Within r2SCAN+rVV10, a Fe adatom on Re(0001) is found to have a d<sub>TS</sub>(ad–Re), shortest, lowest-barrier hop of 2.41 Å, a vertical distance above the clean surface's outermost atom at the saddle of the minimum-barrier hop of 1.94 Å, a net atomic charge from Bader analysis at the saddle of the easiest hop of 0.27 e and a magnitude of the adatom's Hirshfeld spin moment at the transition state of the lowest-barrier hop of 3.24 μB.